Simulation summary

Crystal	Symmetry	Method	Remark	Result	lab value
YFeCoB2	I-4m2	r2SCAN	-	net magnetic moment 0.00 μB per atom	-
ZnFeBaAs2	#129	r2SCAN	-	formation energy -0.75 eV per atom	-
Fe2BaS4	#70	r2SCAN	-	shear modulus 16 GPa; Young's modulus 43 GPa	-
InRuO4	Cmmm	r2SCAN	-	largest atomic moment 1.53 μB; magnetisation 0.00 T; lead of parallel spins over the best other order -37 meV per magnetic atom	-
Ni9Ge	#123	r2SCAN	the magnetic order is undecided	net magnetic moment 0.51 μB per atom	-
Rb3SbTe4	#161	r2SCAN+rVV10	-	formation energy -0.81 eV per atom	-
Ga2TaSe5	P1	r2SCAN+rVV10	-	density 5.95 g/cm³; energy above competing phases 44 meV/atom; cohesive energy 4.23 eV/atom	-
Rh4FeCuLi2O9	#187	r2SCAN+U	-	shear modulus 54 GPa; Young's modulus 145 GPa	-
U3Si	I4/mmm	r2SCAN	-	calculated band gap 0.00 eV	U3Si (phase not stated): band gap = 0 eV (metallic, no gap)
CoW2MgP4	#194	r2SCAN+rVV10	-	density 8.21 g/cm³; energy above competing phases 84 meV/atom; cohesive energy 5.19 eV/atom; states at Fermi level 0.38 per eV per atom	-
Mn3Cu2Te4	#60	r2SCAN	-	density 5.93 g/cm³; cohesive energy 3.31 eV/atom	-
NaTcO5As	#62	HSE06	-	calculated least direct gap 2.92 eV	-